Ga-Zn-O in the amorphous phase (Ga:Zn at. ratio 2:1), O atom (bonded to 3 Ga; 2.97 Å from the defect) at an O vacancy holding two H (charge 0; as two H on metals; the missing O was bonded to 2 Ga and 2 Zn; nearest metals Zn at 1.7 Å, Ga at 2.0 Å, Ga at 2.2 Å, Zn at 2.4 Å and Zn at 3.5 Å) by HSE06 on r2SCAN geometries (remark: such values missed their lab check; a learned potential made the glass) => ¹⁷O quadrupole coupling C_Q (eQV_zz/h) 5.52 MHz
β-Si3N4(0001) with 6.0 NH2 and 6.0 NH per nm², band of the antisymmetric Si-N stretch of NH bonded to two Si (one mode per cell) at the reacting site after the step N-H* + SiHCl3 → N-SiHCl2* + HCl, 1.5 nm² cell by rev-vdW-DF2 (remark: the product may have lower forms) => average length of the stretching bonds 1.700 Å
dissociation of adsorbed CH₃CH₂I into adsorbed C₂H₅ and I on PF₃-precovered Ir(111) (2.9 PF₃ per nm²), 1.03 nm² cell by RPBE//rev-vdW-DF2 => transition-state energy relative to the adsorbed reactant 1.02 eV, reverse Ea relative to isolated adsorbed products 1.80 eV, ΔΔE_TS (covered − clean, each vs. gas phase) 0.63 eV
amorphous mixed oxide of indium, gallium and zinc in the atomic proportions 3:1:1, Zn atom (bonded to 4 O at 1.96 to 2.16 Å), defect-free, quenched sample 7 by r²SCAN (remark: such values missed their lab check; a learned potential made the glass) => zinc-67 quadrupolar coupling C_Q 14.3 MHz, EFG tensor asymmetry 0.89
amorphous organosilicate dielectric (SiCOH) containing one -CH3 group per silicon atom (simulated as Si₂₂C₂₂O₃₃H₆₆), one NO molecule, at one cell's lowest site, centred 1.07 Å from the nearest atom of the undisturbed glass, closest contact O to H 2.72 Å, at rest by r2SCAN+rVV10 (remark: the glass is a bond-switching model; the search can miss sites where the gas takes an electron or reacts) => harmonic wavenumber ν̃ of the highest-frequency guest mode in a rigid glass matrix 1980 cm^-1, 2nd highest harmonic frequency from the guest-only partial Hessian 140 cm^-1, 3rd highest harmonic vibrational wavenumber of the guest in the rigid glass 100 cm^-1, 4th highest harmonic frequency of the guest (host atoms fixed) 90 cm^-1, 5th highest harmonic frequency of the guest (host atoms fixed) 60 cm^-1, 6th highest harmonic frequency of the guest (host atoms fixed) 60 cm^-1
Ga7AlAs8 (F-43m), I on As's site, an ordered alloy, on the 16e site with 1 Al + 3 Ga neighbours at a mean 2.45 Å, with the pure elements as reservoirs by r2SCAN with HSE06 band edges (remark: not checked against measurements) => formation energy with the Fermi level at midgap 1.90 eV, defect charge state q (EF at midgap) 2 e
ordered Hf₀.₅Zr₀.₅O₂ (Pc), Sr incorporated on the Hf sublattice neighboring an O-site vacancy (Sr_Hf–V_O), polar orthorhombic phase, Hf and Zr in alternate (001) planes, charge 0, on the O site with 2 Hf at 2.04 to 2.13 Å and 1 Zr at 2.17 Å, atom: O with 2 Zr at 2.09 to 2.21 Å, 1 Hf at 2.12 Å and 1 Sr at 2.51 Å, 2.5 Å from the defect by PBEsol ΔSCF on r2SCAN geometries (remark: such values missed their lab check) => O 1s BE shift referenced to the same crystallographic site in the pristine host -0.55 eV, ΔEB(O 1s) relative to the perfect-crystal O site average -0.32 eV
baddeleyite-type hafnium dioxide, N incorporated on the O sublattice neighboring Sc incorporated on the Hf sublattice (N_O–Sc_Hf), charge +1, spin 1/2, on the O site with 3 Hf at a mean 2.08 Å, about C1 symmetry, nucleus: N with 1 O at 1.39 Å, 1 Sc at 2.13 Å and 1 Hf at 2.22 Å, part of the defect and with the most spin by PBEsol on HSE06 geometries => ¹⁴N isotropic hyperfine coupling constant 21.5 MHz, ¹⁴N dipolar HFCC A_dip (A∥ = A_iso + 2A_dip) 36.1 MHz, ¹⁴N NQCC -6.78 MHz, net spin within the atom's Voronoi cell 0.716 electrons
h-BN (P63/mmc), C on B's site, at the measured lattice, charge -1, atom: B with 3 N at 1.43 to 1.46 Å, 2.5 Å from the defect by PBEsol ΔSCF on r2SCAN geometries (remark: such values missed their lab check, which had only other elements) => B 1s BE shift vs. pristine crystal -1.70 eV
In-Ga-O in the amorphous phase (In:Ga at. ratio 1:5), O atom (bonded to 3 Ga; 3.76 Å from the defect) at interstitial H (charge -1; as H on metal; nearest metals Ga at 1.5 Å, In at 2.5 Å, Ga at 2.8 Å, Ga at 2.9 Å and Ga at 3.2 Å) by r²SCAN (remark: such values missed their lab check; a learned potential made the glass; usually not the lowest form at this charge) => ¹⁷O quadrupole coupling C_Q (eQV_zz/h) 3.46 MHz, EFG tensor asymmetry 0.77
Nb(110) surface carrying 4.3 adsorbed fluorine atoms per nm², with no termination before adsorption, 0.92 nm² cell by r2SCAN+rVV10 (remark: from a provisional projection) => average back-bond ICOHP to Nb before surface modification (bonds that stay intact, surface Nb that receives 1 added F) -2.13 eV, back-bond strength as mean ICOHP after modification, intact Nb–Nb bonds of surface Nb bonded to 1 added F -2.02 eV
the gas-phase ligand exchange TiH3Cl + BH3 → TiH4 + BH2Cl by collision-limit rate theory on r2SCAN-D4//ωB97X-D3(BJ) (remark: not checked against measurements; no saddle was found, and the real rate may be far lower; the pair may be trapped as a complex) => log10 k∞ at 100 °C (upper limit, k∞ in cm³ molecule⁻¹ s⁻¹) -26.4, log10 k∞ at 200 °C (upper limit, k∞ in cm³ molecule⁻¹ s⁻¹) -22.7, log10 k∞ at 300 °C (upper limit, k∞ in cm³ molecule⁻¹ s⁻¹) -20.4, log10 k∞ at 400 °C (upper limit, k∞ in cm³ molecule⁻¹ s⁻¹) -18.7